Q: What does PBE+D3 give for NaYbP2S6 in P-1?
A: The volume per atom is 21.4 Å³ per atom.